First-principles data

When germanium diffusing interstitially in NiSi₂ in Fm3̄m, #225 is calculated with r2SCAN, the Bader charge of Ge in the lowest-energy configuration is 0.00 e, the Ge magnetic moment in the lowest-energy configuration is 0 μ_B, the defect-induced volume change upon relaxation, lowest-energy state is 29.9 Å³, the closest Ge-Ni contact in the lowest-energy structure is 2.37 Å and the closest Ge-Si contact in the lowest-energy structure is 2.39 Å.
When a surface Ge atom (bonded to 3 Ge, and to N of the adsorbate; 0.4 Å below the adsorbate-free surface's top heavy atom) beside intact adsorbed SiMe3(NHSiMe3) on clean (100) surface of germanium with p(2×2) ordering of buckled dimers (θ = 0.78 nm⁻²) is calculated with r2SCAN on r2SCAN+rVV10 geometries, the ground-state Bader charge of Ge is 0.24 e and the Bader atomic charge q(Ge) in the core-hole final state, hole charge counted is 0.03 e.
When amorphous TiO₂ with one added Ge atom (q = +4, average of the lowest-energy sites of the cells) is calculated with r2SCAN (remark: a learned potential made the glass), the net Bader charge of Ge is 2.56 e and the net magnetic moment (spin) is 0.0 μ_B.
When a Ge atom (in Cl3Ge; bonded to 3 Cl, and to O of the surface) of reacted GeCl4 (split into Cl3Ge (on Hf and O) and Cl (on Hf)) on clean (1̄11)-oriented monoclinic HfO₂ surface (θ = 0.76 nm⁻²) is calculated with r2SCAN on r2SCAN+rVV10 geometries (remark: other products may be lower; less sure, as electrons probably drifted into a level that the hole pulls down), the Bader atomic charge q(Ge) in the core-hole final state, hole charge counted is 2.13 e and the core-hole-induced increase in the adsorbate's Bader electron count (overestimates CT) is 0.31.